With r²SCAN shifted to the HSE06 gap, we obtain for CaPtZn₄ (F4̄3m) a refractive index extrapolated to infinite wavelength of 5.05, a high-frequency relative permittivity of 25.5, a n at 589 nm of 5.57, a photon energy at which the direct absorption coefficient reaches 1 μm⁻¹ of 1.25 eV, a theoretical onset energy in excess of the band gap E_g of 1.12 eV and a photon energy at which the direct absorption coefficient reaches 10 μm⁻¹ of 1.33 eV.

With r²SCAN shifted to the HSE06 gap + SOC, we obtain for Bi₂O₂(SeO₄) (Ccce) a refractive index extrapolated to infinite wavelength of 2.27, a high-frequency relative permittivity of 5.14, a n at 589 nm of 2.36, an optical birefringence (λ → ∞) of 0.055, a birefringence at 589 nm of 0.067 and an Abbe number of 19.

With r²SCAN+U shifted to the HSE06 gap, we obtain for Cr(SO₄)F (C2/c) a refractive index extrapolated to infinite wavelength of 1.73, a high-frequency relative permittivity of 2.99, a n at 589 nm of 1.75, an optical birefringence (λ → ∞) of 0.046, a birefringence at 589 nm of 0.054 and an Abbe number of 43.

With r²SCAN+rVV10 shifted to the HSE06 gap, we obtain for C₁₀H₁₈Cl₃N₂O₅Tb (P1̄) a refractive index extrapolated to infinite wavelength of 1.74, a high-frequency relative permittivity of 3.04, a n at 589 nm of 1.79, an optical birefringence (λ → ∞) of 0.290, a birefringence at 589 nm of 0.355 and an Abbe number of 19.

Calculations on Gd₂Si₂O₇ (P2₁/c) with r²SCAN shifted to the HSE06 gap yield a refractive index extrapolated to infinite wavelength of 1.80, a high-frequency relative permittivity of 3.22, a n at 589 nm of 1.81, an optical birefringence (λ → ∞) of 0.021, a birefringence at 589 nm of 0.021 and an Abbe number of 69.

Calculations on Rb₂PdI₂Cl₄ (I4/mmm) with r²SCAN+rVV10 shifted to the HSE06 gap yield a refractive index extrapolated to infinite wavelength of 2.80, a high-frequency relative permittivity of 7.85, an optical birefringence (λ → ∞) of 1.730, a birefringence at 589 nm of 0.012, a photon energy at which the direct absorption coefficient reaches 1 μm⁻¹ of 1.66 eV and a theoretical onset energy in excess of the band gap E_g of 0.32 eV.

Calculations on Na₄Cr₃VO₈ (R3̄m) with r²SCAN+U shifted to the HSE06 gap yield a refractive index extrapolated to infinite wavelength of 1.96, a high-frequency relative permittivity of 3.84, a n at 589 nm of 2.00, an optical birefringence (λ → ∞) of 0.164, a birefringence at 589 nm of 0.186 and an Abbe number of 28.

With r²SCAN+rVV10 shifted to the HSE06 gap, we obtain for C₁₀H₁₀Cu₃N₄O₁₂ (P2₁/c) a refractive index extrapolated to infinite wavelength of 1.79, a high-frequency relative permittivity of 3.22, a n at 589 nm of 1.84, an optical birefringence (λ → ∞) of 0.387, a birefringence at 589 nm of 0.428 and an Abbe number of 25.

With r²SCAN+rVV10 shifted to the HSE06 gap, we obtain for Cs2TlBi (P21/m) a refractive index extrapolated to infinite wavelength of 3.10, a high-frequency relative permittivity of 9.63, a n at 589 nm of 3.16, an optical birefringence (λ → ∞) of 1.220, a birefringence at 589 nm of 1.255 and a photon energy at which the direct absorption coefficient reaches 1 μm⁻¹ of 0.81 eV.

Calculations on YPuI₆ (C2) with r²SCAN+rVV10 shifted to the HSE06 gap yield a refractive index extrapolated to infinite wavelength of 1.98, a high-frequency relative permittivity of 3.93, a n at 589 nm of 2.04, an optical birefringence (λ → ∞) of 0.042, a birefringence at 589 nm of 0.053 and an Abbe number of 21.

With r²SCAN shifted to the HSE06 gap, we obtain for LaNb2O6Cl (Pnma) a refractive index extrapolated to infinite wavelength of 2.15, a high-frequency relative permittivity of 4.64, a n at 589 nm of 2.22, an optical birefringence (λ → ∞) of 0.048, a birefringence at 589 nm of 0.049 and an Abbe number of 23.

With r²SCAN+U+rVV10 shifted to the HSE06 gap, we obtain for Rb₃K₃CrBr₈ (C2/m) a refractive index extrapolated to infinite wavelength of 1.59, a high-frequency relative permittivity of 2.52, a n at 589 nm of 1.61, an optical birefringence (λ → ∞) of 0.021, a birefringence at 589 nm of 0.023 and an Abbe number of 39.

With r²SCAN+rVV10 shifted to the HSE06 gap, we obtain for Cs₂NaDyCl₆ (Fm3̄m) (remark: 4f levels left out) a refractive index extrapolated to infinite wavelength of 1.68, a high-frequency relative permittivity of 2.81, a n at 589 nm of 1.70, an Abbe number of 46, a photon energy at which the direct absorption coefficient reaches 1 μm⁻¹ of 6.77 eV and a theoretical onset energy in excess of the band gap E_g of 0.17 eV.

Calculations on TlHSeO₄ (P2₁/m) with r²SCAN shifted to the HSE06 gap yield a refractive index extrapolated to infinite wavelength of 1.82, a high-frequency relative permittivity of 3.31, a n at 589 nm of 1.85, an optical birefringence (λ → ∞) of 0.104, a birefringence at 589 nm of 0.109 and an Abbe number of 34.

With r²SCAN shifted to the HSE06 gap, we obtain for K₅ReO₆ (C2/m) a refractive index extrapolated to infinite wavelength of 1.91, a high-frequency relative permittivity of 3.65, a n at 589 nm of 1.99, an optical birefringence (λ → ∞) of 0.017, a birefringence at 589 nm of 0.021 and an Abbe number of 16.

With r²SCAN shifted to the HSE06 gap, we obtain for AgTe₂F₉ (P1̄) a refractive index extrapolated to infinite wavelength of 1.64, a high-frequency relative permittivity of 2.69, a n at 589 nm of 1.66, an optical birefringence (λ → ∞) of 0.059, a birefringence at 589 nm of 0.065 and an Abbe number of 44.